Computed values

Within r2SCAN+rVV10, Cs2HgGeCl6 (Fm-3m) is found to have a n(Cs 5p) per atom summed over filled states of 6.0, a normalized first moment of the occupied Cs 5p projected density of states about the VBM of -7.63 eV, a n(Hg 5d) per atom summed over filled states of 10, a normalized first moment of the occupied Hg 5d projected density of states about the VBM of -6.62 eV, a n(Ge 4s) per atom summed over filled states of 1.9 and a normalized first moment of the occupied Ge 4s projected density of states about the VBM of -6.35 eV.

Ca3Mg2In (P4/mmm) was studied in r²SCAN, where its n(In 5s) per atom summed over filled states equals 1.7, its centroid of the occupied In 5s PDOS (E_F = 0) equals -5.11 eV, its n(In 5p) per atom summed over filled states equals 3.1 and its centroid of the occupied In 5p PDOS (E_F = 0) equals -1.37 eV.

Within r²SCAN, RbPb (I41/acd, no. 142) is found to have a n(Rb 4p) per atom summed over filled states of 6.0, a normalized first moment of the occupied Rb 4p projected density of states about the VBM of -12.73 eV, a n(Pb 6s) per atom summed over filled states of 1.7, a normalized first moment of the occupied Pb 6s projected density of states about the VBM of -7.75 eV, a n(Pb 6p) per atom summed over filled states of 2.9 and a normalized first moment of the occupied Pb 6p projected density of states about the VBM of -1.18 eV.

Zr6GaC4 (Cmcm, no. 63) was studied in r²SCAN, where its n(Zr 4d) per atom summed over filled states equals 2.8, its n(Ga 4s) per atom summed over filled states equals 1.2, its centroid of the occupied Ga 4s PDOS (E_F = 0) equals -6.50 eV, its n(Ga 4p) per atom summed over filled states equals 2.5, its centroid of the occupied Ga 4p PDOS (E_F = 0) equals -1.87 eV and its n(C 2p) per atom summed over filled states equals 3.3.

Within r2SCAN+rVV10, Cs2AgInAt6 (Fm-3m, no. 225) is found to have a n(In 5p) per atom summed over filled states of 1.7, a centroid of the occupied In 5p PDOS (E_F = 0) of -5.03 eV, a n(At 6p) per atom summed over filled states of 5.4 and a centroid of the occupied At 6p PDOS (E_F = 0) of -1.49 eV.

GaSI (Pca21) was studied in r2SCAN+rVV10, where its n(Ga 4s) per atom summed over filled states equals 1.0, its normalized first moment of the occupied Ga 4s projected density of states about the VBM equals -7.66 eV, its n(Ga 4p) per atom summed over filled states equals 1.7, its n(S 3p) per atom summed over filled states equals 4.5, its n(I 5p) per atom summed over filled states equals 5.2 and its normalized first moment of the occupied I 5p projected density of states about the VBM equals -1.28 eV.

Within r²SCAN, rhombohedral Y2Fe17N3 (R-3m) is found to have a n(Y 4d) per atom summed over filled states of 2.1, a centroid of the occupied Y 4d PDOS (E_F = 0) of -2.65 eV, a n(Fe 3d) per atom summed over filled states of 6.7, a centroid of the occupied Fe 3d PDOS (E_F = 0) of -2.69 eV, a n(N 2p) per atom summed over filled states of 4.3 and a centroid of the occupied N 2p PDOS (E_F = 0) of -5.56 eV.

V6RhGe (Pm-3, no. 200) was studied in r²SCAN, where its n(V 3d) per atom summed over filled states equals 4.0, its centroid of the occupied V 3d PDOS (E_F = 0) equals -1.80 eV, its n(Rh 4d) per atom summed over filled states equals 8.1, its centroid of the occupied Rh 4d PDOS (E_F = 0) equals -3.82 eV, its n(Ge 4s) per atom summed over filled states equals 1.4 and its centroid of the occupied Ge 4s PDOS (E_F = 0) equals -9.94 eV.

Within r²SCAN, MgHf2FeIr2Al2 (P-4m2) is found to have a n(Al 3p) per atom summed over filled states of 2.6 and a centroid of the occupied Al 3p PDOS (E_F = 0) of -3.42 eV.

Within r2SCAN+rVV10, ordered La2BiSb0.5P0.5 (P2/m, no. 10) is found to have a n(La 5d) per atom summed over filled states of 1.9, a n(La 4f) per atom summed over filled states of 0.2, a centroid of the occupied La 4f PDOS (E_F = 0) of -1.20 eV, a n(Bi 6s) per atom summed over filled states of 1.6, a centroid of the occupied Bi 6s PDOS (E_F = 0) of -10.08 eV and a n(Bi 6p) per atom summed over filled states of 3.7.

Mg2Rh2Ge (Immm, no. 71) was studied in r²SCAN, where its n(Rh 4d) per atom summed over filled states equals 8.7, its centroid of the occupied Rh 4d PDOS (E_F = 0) equals -2.56 eV, its n(Ge 4s) per atom summed over filled states equals 1.5, its centroid of the occupied Ge 4s PDOS (E_F = 0) equals -9.36 eV, its n(Ge 4p) per atom summed over filled states equals 3.0 and its centroid of the occupied Ge 4p PDOS (E_F = 0) equals -4.21 eV.

Within r2SCAN+rVV10, Sr2SnBi2 (P4/mbm, no. 127) is found to have a n(Bi 6p) per atom summed over filled states of 4.0 and a centroid of the occupied Bi 6p PDOS (E_F = 0) of -2.63 eV.

Within r²SCAN, TiNiSi-type LaPtSn is found to have a n(Sn 5s) per atom summed over filled states of 1.4, a centroid of the occupied Sn 5s PDOS (E_F = 0) of -7.59 eV, a n(Sn 5p) per atom summed over filled states of 2.8 and a centroid of the occupied Sn 5p PDOS (E_F = 0) of -2.64 eV.

Within r²SCAN, AlB2 (aluminum diboride) (P6/mmm, no. 191) is found to have a n(Al 3p) per atom summed over filled states of 1.4, a centroid of the occupied Al 3p PDOS (E_F = 0) of -8.66 eV, a n(B 2p) per atom summed over filled states of 2.8 and a centroid of the occupied B 2p PDOS (E_F = 0) of -6.23 eV.

Within r²SCAN, Zr4Ni3Al16 (P4/mmm, no. 123) is found to have a n(Zr 4d) per atom summed over filled states of 3.4, a centroid of the occupied Zr 4d PDOS (E_F = 0) of -2.76 eV, a n(Ni 3d) per atom summed over filled states of 9.0, a centroid of the occupied Ni 3d PDOS (E_F = 0) of -3.06 eV, a n(Al 3p) per atom summed over filled states of 2.2 and a centroid of the occupied Al 3p PDOS (E_F = 0) of -4.10 eV.

NH4VBP2O8(OH) (P21/c, no. 14) was studied in r2SCAN+U, where its n(B 2p) per atom summed over filled states equals 1.1, its normalized first moment of the occupied B 2p projected density of states about the VBM equals -8.31 eV, its n(P 3p) per atom summed over filled states equals 1.1, its normalized first moment of the occupied P 3p projected density of states about the VBM equals -6.90 eV, its n(O 2p) per atom summed over filled states equals 5.0 and its normalized first moment of the occupied O 2p projected density of states about the VBM equals -4.70 eV.

Within r²SCAN, ordered Ta0.5Nb0.5Au2 (Cmmm, no. 65) is found to have a n(Ta 5d) per atom summed over filled states of 4.0, a centroid of the occupied Ta 5d PDOS (E_F = 0) of -2.54 eV, a n(Nb 4d) per atom summed over filled states of 4.4, a centroid of the occupied Nb 4d PDOS (E_F = 0) of -2.37 eV, a n(Au 5d) per atom summed over filled states of 9.6 and a centroid of the occupied Au 5d PDOS (E_F = 0) of -4.98 eV.

Within r2SCAN+U+rVV10, K2Co(CO3)2·4H2O (P21/c, no. 14) is found to have a n(K 3p) per atom summed over filled states of 6.0, a normalized first moment of the occupied K 3p projected density of states about the VBM of -11.90 eV, a n(Co 3d) per atom summed over filled states of 7.2, a normalized first moment of the occupied Co 3d projected density of states about the VBM of -2.11 eV, a n(H 1s) per atom summed over filled states of 0.4 and a normalized first moment of the occupied H 1s projected density of states about the VBM of -7.74 eV.

Within r²SCAN, Nb5Ga (Cmmm, no. 65) is found to have a n(Nb 4d) per atom summed over filled states of 4.2, a centroid of the occupied Nb 4d PDOS (E_F = 0) of -1.80 eV, a n(Ga 4s) per atom summed over filled states of 1.0, a centroid of the occupied Ga 4s PDOS (E_F = 0) of -7.01 eV, a n(Ga 4p) per atom summed over filled states of 2.3 and a centroid of the occupied Ga 4p PDOS (E_F = 0) of -2.65 eV.

Ba2PbUS6 (C2/m) was studied in r2SCAN+rVV10, where its n(U 5f) per atom summed over filled states equals 2.8, its normalized first moment of the occupied U 5f projected density of states about the VBM equals -1.52 eV, its n(S 3p) per atom summed over filled states equals 4.7 and its normalized first moment of the occupied S 3p projected density of states about the VBM equals -2.04 eV.

Within r²SCAN, Ti2Co7 (Fmmm) is found to have a n(Ti 3d) per atom summed over filled states of 2.9, a centroid of the occupied Ti 3d PDOS (E_F = 0) of -2.31 eV, a n(Co 3d) per atom summed over filled states of 7.8 and a centroid of the occupied Co 3d PDOS (E_F = 0) of -2.83 eV.

Within r²SCAN, YPdCu4 (P-6m2, no. 187) is found to have a n(Y 4d) per atom summed over filled states of 2.1, a centroid of the occupied Y 4d PDOS (E_F = 0) of -2.91 eV, a n(Pd 4d) per atom summed over filled states of 9.4, a centroid of the occupied Pd 4d PDOS (E_F = 0) of -3.58 eV, a n(Cu 3d) per atom summed over filled states of 9.8 and a centroid of the occupied Cu 3d PDOS (E_F = 0) of -3.11 eV.

Within r²SCAN, MgZn2Al6 (C2/m, no. 12) is found to have a n(Zn 3d) per atom summed over filled states of 9.9, a centroid of the occupied Zn 3d PDOS (E_F = 0) of -7.84 eV, a n(Al 3p) per atom summed over filled states of 2.4 and a centroid of the occupied Al 3p PDOS (E_F = 0) of -4.27 eV.

Within r²SCAN, Ba2AgGeSi2 (Fmmm) is found to have a n(Ba 5p) per atom summed over filled states of 6.0, a centroid of the occupied Ba 5p PDOS (E_F = 0) of -13.88 eV, a n(Ag 4d) per atom summed over filled states of 9.8, a centroid of the occupied Ag 4d PDOS (E_F = 0) of -5.39 eV, a n(Ge 4s) per atom summed over filled states of 1.5 and a centroid of the occupied Ge 4s PDOS (E_F = 0) of -8.74 eV.

Within r²SCAN, HfPt5Zn4 (P4/mmm, no. 123) is found to have a n(Hf 5d) per atom summed over filled states of 3.0, a centroid of the occupied Hf 5d PDOS (E_F = 0) of -3.39 eV, a n(Pt 5d) per atom summed over filled states of 9.2, a centroid of the occupied Pt 5d PDOS (E_F = 0) of -3.66 eV, a n(Zn 3d) per atom summed over filled states of 10 and a centroid of the occupied Zn 3d PDOS (E_F = 0) of -7.57 eV.

Within r2SCAN+rVV10, BaAgP (P63/mmc, no. 194) is found to have a n(Ba 5p) per atom summed over filled states of 6.0, a normalized first moment of the occupied Ba 5p projected density of states about the VBM of -13.76 eV, a n(Ag 4d) per atom summed over filled states of 9.8, a normalized first moment of the occupied Ag 4d projected density of states about the VBM of -5.26 eV, a n(P 3p) per atom summed over filled states of 4.7 and a normalized first moment of the occupied P 3p projected density of states about the VBM of -2.45 eV.

BaMgZnS3 (Cmcm, no. 63) was studied in r²SCAN, where its n(Ba 5p) per atom summed over filled states equals 6.0, its normalized first moment of the occupied Ba 5p projected density of states about the VBM equals -12.22 eV, its n(Zn 3d) per atom summed over filled states equals 10, its normalized first moment of the occupied Zn 3d projected density of states about the VBM equals -6.24 eV, its n(S 3p) per atom summed over filled states equals 5.4 and its normalized first moment of the occupied S 3p projected density of states about the VBM equals -1.86 eV.

Sr3TeO4Br2 (Amm2, no. 38) was studied in r²SCAN, where its n(O 2p) per atom summed over filled states equals 5.2 and its normalized first moment of the occupied O 2p projected density of states about the VBM equals -1.86 eV.

ordered SrPt2Ge0.5Si1.5 (P-4m2, no. 115) was studied in r²SCAN, where its n(Pt 5d) per atom summed over filled states equals 9.0, its centroid of the occupied Pt 5d PDOS (E_F = 0) equals -4.06 eV, its n(Ge 4s) per atom summed over filled states equals 1.5, its centroid of the occupied Ge 4s PDOS (E_F = 0) equals -9.06 eV, its n(Ge 4p) per atom summed over filled states equals 3.0 and its centroid of the occupied Ge 4p PDOS (E_F = 0) equals -3.70 eV.

Within r2SCAN+U, Mn2FeSbO6 (P21/c, no. 14) is found to have a n(Mn 3d) per atom summed over filled states of 5.2, a normalized first moment of the occupied Mn 3d projected density of states about the VBM of -2.22 eV, a n(Fe 3d) per atom summed over filled states of 5.6, a normalized first moment of the occupied Fe 3d projected density of states about the VBM of -6.39 eV, a n(Sb 5s) per atom summed over filled states of 0.7 and a normalized first moment of the occupied Sb 5s projected density of states about the VBM of -8.98 eV.

Within r²SCAN, double perovskite Ba2TmSbO6 is found to have a n(Sb 5p) per atom summed over filled states of 1.1, a normalized first moment of the occupied Sb 5p projected density of states about the VBM of -4.08 eV, a n(O 2p) per atom summed over filled states of 5.1 and a normalized first moment of the occupied O 2p projected density of states about the VBM of -1.69 eV.

Ca2MnPd4As3 (P-4m2) was studied in r²SCAN, where its n(As 4p) per atom summed over filled states equals 4.0 and its centroid of the occupied As 4p PDOS (E_F = 0) equals -3.76 eV.